DFT results

[hybrid DFT (HSE06)] an O vacancy near the interface of amorphous SiO2 on amorphous InGaZnO4 (model 2), 5.7 Å into the amorphous SiO2 from interface 2, at a site bonded to 2 Si (remark: one site in one model; one charge is only metastable; not converged with the cell's size; this method missed its lab check; includes rebonding): mass-weighted displacement ΔQ between charge states +2 and +1 = 14.3 amu^½ Å
[ωB97X-D3(BJ)] gaseous IrO2F⁻, doublet, anion of: fluorodioxoiridium: harmonic frequency ω_1 (of 6 modes, lowest first) = 176 cm^-1, harmonic frequency ω_2 (of 6 modes, lowest first) = 217 cm^-1, harmonic frequency ω_3 (of 6 modes, lowest first) = 272 cm^-1, harmonic frequency ω_4 (of 6 modes, lowest first) = 581 cm^-1, harmonic frequency ω_5 (of 6 modes, lowest first) = 895 cm^-1, harmonic frequency ω_6 (of 6 modes, lowest first) = 987 cm^-1
[optB88-vdW//r2SCAN+rVV10] bare W(110), reaction Mo(PhEt)2 → C16H19Mo* + H* (by C-H scission; Mo(PhEt)2 = bis(ethylbenzene)molybdenum) at a full inhibitor layer of trimethoxy(propyl)silane (bound by Si(nPr)(OMe)3 → SiC5H13O2* + CH2O* + ½ H2; 2.0 per nm²), 1.48 nm² cell (remark: not checked against measurements; the inhibitors move aside, over an unknown barrier): energy of the transition state with respect to the separated reactants = 1.35 eV, activation barrier from the adsorbed state = 2.43 eV, shift of the transition-state energy by the inhibitor, inhibited less uninhibited surface, each at its best site = 4.24 eV, ΔE_r for forming the adsorbed products from the non-interacting reactants = 0.72 eV
[DFT (r2SCAN)] a-In–Ga–Zn–O with cation ratio In:Ga:Zn = 3:1:1, O atom (bonded to 2 In, 1 Ga and 1 Zn; 2.85 Å from the defect) (the lower in shift of 2 such) at an O vacancy holding one H (charge -1; as H on metal; the missing O was bonded to 3 In; nearest metals In at 1.8 Å, In at 1.9 Å, In at 2.1 Å, Ga at 3.5 Å and In at 3.7 Å) (remark: not checked against measurements; a learned potential made the glass; it may ionize in a larger cell; metals trap two of the electrons, and in HSE06 such forms are almost never as stable as charge +1; without the cell's charged background, about 0.2 eV higher per unit of positive charge; with the core hole its sign may differ): initial-state O 1s binding energy relative to the average for oxygen in the defect-free film = -0.09 eV, O 1s BE shift (initial state only, same atom, defective minus pristine) = -0.11 eV
[HSE06 on r2SCAN geometries] InGaZnO4 (amorphous, low density, 4.75 g/cm³), O atom (bonded to 2 In and 1 Ga; 3.45 Å from the defect) at an O vacancy (charge 0; the missing O was bonded to 3 In and 1 Ga; nearest metals In at 2.0 Å, Ga at 2.0 Å, In at 2.2 Å, In at 2.5 Å and Zn at 3.5 Å) (remark: such values missed their lab check; a learned potential made the glass): NQCC C_Q for ¹⁷O = 4.44 MHz
[ωB97X-D3(BJ)] gaseous TeO(OH), name: hydroxooxotellurium: zero-point energy = 0.420 eV
[r2SCAN+rVV10] wurtzite AlN co-doped with Sr (8.33% of cation sites) and Zr (8.33% of cation sites), fully relaxed Al40Sr4Zr4N48 supercell, one special quasi-random structure: mean Born effective charge of aluminum at right angles to the c axis = 2.58 e, mean Z*_33 of Al (3 ∥ c) = 2.72 e, mean Born effective charge of strontium at right angles to the c axis = 2.30 e, mean Z*_33 of Sr (3 ∥ c) = 2.44 e, mean Born effective charge of zirconium at right angles to the c axis = 3.87 e, mean Z*_33 of Zr (3 ∥ c) = 4.23 e
[PBE0-D3(BJ)//ωB97X-D3(BJ)] electron-induced heterolytic cleavage MoOCl4 → MoCl4⁺ + O⁻ in the gas phase (remark: not checked against measurements): 0 K thermochemical limit for the reaction = 11.89 eV
[B2GP-PLYP-D3(BJ)//ωB97X-D3(BJ)] the gas-phase dissociation CH2FO → CH2F + O, parent molecule: fluoromethoxy radical (remark: not checked against measurements): bond dissociation energy at 0 K = 4.23 eV
[ωB97M-V] the gas-phase reaction Y(OMe)3 + NH3 → Y(NH2)(OMe)2 + MeOH: imaginary frequency of the transition state (absolute value) = 464 cm^-1, d_TS(N-H), breaking bond = 1.486 Å, d_TS(Y-O), breaking bond = 2.285 Å, interatomic distance between oxygen and hydrogen in the transition state, for the bond that forms = 1.101 Å, interatomic distance between yttrium and nitrogen in the transition state, for the bond that forms = 2.323 Å
[hybrid DFT (HSE06)] vacant O site near the boundary between non-crystalline HfO2 and non-crystalline InGaZnO4, 0.1 Å into the amorphous InGaZnO4 from interface 2, total charge +1, reaction: H in the O vacancy → the vacancy + H on a nearby anion (remark: one path at one site in one model; not checked against measurements): E_TS − E_IS = 1.28 eV
[rev-vdW-DF2] the reaction Al(CH3CH(CH3)O)Cl2* → Al(CH3CH(CH3)O)Cl* + Cl* on Al-terminated Al3Ti(110): d_TS(Al-Cl), breaking bond = 3.18 Å, TS imaginary mode frequency with a frozen slab (absolute value) = 62 cm^-1, Bader charge on the adsorbate in the transition state (net) = -1.43 e, ΔE_ZPE‡ for the forward reaction = -0.01 eV
[B2GP-PLYP-D3(BJ)//ωB97X-D3(BJ)] gaseous Sn(OH)4, name: tetrahydroxotin (remark: not checked against measurements): IP_vert = 11.55 eV, adiabatic ionization energy (AIE) = 10.69 eV, EA_vert = 0.29 eV, EA_ad = 1.03 eV, anion vertical detachment energy = 2.70 eV
[hybrid DFT (HSE06)] diamond cubic Si, Cr_i–Ge_Si center, charge +1, spin 5/2, about C2v symmetry, nucleus: Cr with 9 Si at 2.47 to 2.76 Å and 1 Ge at 2.78 Å, part of the defect and with the most spin (remark: transition-metal guests' couplings missed their lab check; the orbital term is left out, and may be large): A_iso(⁵³Cr) = 17.9 MHz, b(⁵³Cr) (hyperfine convention A∥ = a_iso + 2b) = -0.08 MHz
[DFT (PBEsol)] Y-substituted polar orthorhombic HfO2 with Y on 6.25% of cation sites, having compensating vacancies on 1.56% and uncompensated vacancies on 3.12% of its O sites, σ = 0, Hf30Y2O61 SQS (one configuration), homogeneous P reversal through P4_2/nmc (remark: not checked against measurements; an electronic state is unsure): energy barrier for polarization reversal = 68.7 meV per formula unit, reaction energy of polarization switching, E_final − E_initial, without dopant rearrangement = 24.8 meV per formula unit, c-axis spontaneous polarization, half the polarization change on switching = 50.5 μC/cm2
[transition-state theory on r2SCAN+rVV10 with PBEsol's prefactor] Mo monomer on Hf(0001) (remark: this method missed its lab check on barriers; functionals disagree on its spin; the slab's magnetism may be an artefact; only a scale, as the barrier is under 3 kT): hop frequency per pathway in the easiest direction at 25 °C = 1.5e+11 s⁻¹, hop frequency per pathway in the easiest direction at 100 °C = 2.5e+11 s⁻¹, hop frequency per pathway in the easiest direction at 250 °C = 4.6e+11 s⁻¹, hop frequency per pathway in the easiest direction at 400 °C = 6.5e+11 s⁻¹
[ωB97X-D3(BJ)] gaseous OsO2F⁺, singlet, cation of: fluorodioxoosmium: stockholder (Hirshfeld) charge on Os = 1.07 e, Hirshfeld (stockholder) charge of each O atom = -0.01 e, stockholder (Hirshfeld) charge on F = -0.04 e
[binary-encounter-Bethe (BEB) theory on Hartree-Fock orbitals with an ωB97M-V threshold] gaseous Se(SH), name: (sulfanyl)selenium (remark: not checked against measurements): maximum total electron-impact ionization cross section = 8.15 Å², incident electron energy at maximum ionization cross section = 59 eV
[ωB97X-D3(BJ)] gaseous Zn(NEtMe)2⁻, doublet, anion of: bis(ethylmethylamido)zinc (remark: the ion is at best metastable): zero-point energy = 5.915 eV
[transition-state theory on r2SCAN+rVV10] clean Cu(111) surface, reaction HfCp(NMe2)3 → Hf(C5H5)(NMe2)2* + NMe2* (HfCp(NMe2)3 = (cyclopentadienyl)tris(dimethylamido)hafnium) at a full inhibitor layer of pyrrole (bound by pyrrole → C4H4N* + ½ H2; 4.0 per nm²), less one molecule per cell,, supercell area 1.48 nm², p_gas = 10 Pa (remark: not checked against measurements; a surface atom is drawn up, over an unknown barrier; from a constrained structure, not a true saddle; the inhibitors move aside, over an unknown barrier; with estimated vibrations): lg(A/s⁻¹) for the forward reaction of the adsorbed reactant, T = 250 °C = 9.8, decadic logarithm of the rate coefficient in s⁻¹ for reaction out of the adsorbed state at 250 °C = -7.3
[r2SCAN+rVV10] polar Pca2₁ phase of Hf0.5Zr0.5O2 with 6.25 cat.% Y and compensating vacancies on 1.56% of O sites, (111)-oriented film at 0% biaxial strain, single Hf15Zr15Y2O63 special quasirandom structure: cell volume normalized per cation site = 33.88 Å³, mean anion polar displacement (fluorite reference) = 0.271 Å, mean biaxial stress (tension positive) = 0.2 GPa
[rev-vdW-DF2] free-standing InSe monolayer with an Y adatom (remark: such values missed their lab check): double donor level (2+/+) above E_v = -0.33 eV, double donor level (2+/+) below E_c = 1.79 eV, vacuum-referenced (+2/+1) charge transition level = -6.49 eV
[r2SCAN-D4/SMD//B3LYP-D4] the aqueous cleavage of the Si-O bond of Si(OH)2-O in the ring Si(OH)2O(Si(OH)2O)3 (a cluster model of SiO2) by HF with H3O⁺, 3 further explicit waters, etchant at 1 mol/L, its parts already together, an alternative to the lowest path found, associative path (remark: this method missed its lab check): overall free-energy barrier ΔG‡ (25 °C, largest climb from the reactants or any earlier minimum) = 40.6 kJ/mol
[scalar-relativistic r2SCAN] isolated Ne⁰–Tl⁰ atom pair, lowest-lying state found, classical elastic scattering, repulsive part of the interaction, vs. relative kinetic energy (remark: not checked against measurements): transport cross section at 100 eV = 3.76 Å², transport cross section at 300 eV = 2.25 Å², transport cross section at 1000 eV = 1.15 Å², transport cross section at 3000 eV = 0.565 Å²